| Formula | Symmetry | Theory | Remark | Formation energy from the elements [eV/atom] |
|---|---|---|---|---|
| rhombohedral CrSnS2 | R-3m, No. 166 | PBEsol | not the ground state | -0.6 |
| Sn2Pt2S3Se5 | Pm | rVV10 | - | -0.4 |
| monoclinic Ga2SbB2P5 | Cm, No. 8 | LDA | - | -0.1 |
| orthorhombic B3PAsSb | Imm2, No. 44 | rSCAN | doubtful: it includes the strain energy of another functional's geometry | 0.0 |
| Rb2Na2HgAs2 | R-3m | PBEsol+SOC | - | -0.4 |
| orthorhombic TaNb4N5 | Amm2, No. 38 | OFR2 | - | -1.4 |
| tetragonal In2Pd3Zn | P4/mmm, No. 123 | PBEsol | - | -0.5 |
| monoclinic Cd2Sn2AsBiSb2 | C2, No. 5 | r²SCAN+SOC | doubtful: it includes the strain energy of another functional's geometry | -0.1 |
| orthorhombic W2CoNi | Pmm2, No. 25 | RPA@r²SCAN | - | 0.1 |
| orthorhombic CsMgAgS2 | Cmme, No. 67 | PBEsol | - | -1.0 |
| tetragonal Ti4Si3GeS4 | I-42m, No. 121 | PBEsol | - | -1.1 |
| orthorhombic Ba2Au4ZnGaIn2 | C222, No. 21 | PBEsol+D3(BJ) | doubtful: it includes the strain energy of another functional's geometry | -0.5 |
| orthorhombic Mg5TiGa2 | C222, No. 21 | SOGGA | - | 0.0 |
| trigonal BaCaZn2Sn2 | P-3m1, No. 164 | LDA | - | -0.6 |
| cubic ZrCoAs | F-43m, No. 216 | PET-OMat-S (machine-learned potential) | - | -0.9 |
| Ca2IrB | R3m | HSE06 | doubtful: it includes the strain energy of another functional's geometry | -0.4 |
| monoclinic InGa2AlSb4 | Cm, No. 8 | PBEsol | - | -0.1 |
| orthorhombic MgTa2S6 | Imm2, No. 44 | PBEsol | - | -0.9 |
| trigonal In6P5Sb | P3m1, No. 156 | TPSS | - | -0.1 |
| monoclinic Cd3AsClI2 | Pm, No. 6 | HSE06 | - | -0.7 |
| Pt2ZnGa2 | P-3m1 | TM | - | -0.5 |
| CuSn4 | Ccce | rSCAN | doubtful: it includes the strain energy of another functional's geometry | 0.1 |
| tetragonal Sc2S | P4/nmm, No. 129 | LDA | doubtful: it includes the strain energy of another functional's geometry | -1.4 |
| monoclinic Ga2PbTe4 | C2/m, No. 12 | TM | doubtful: it includes the strain energy of another functional's geometry | -0.2 |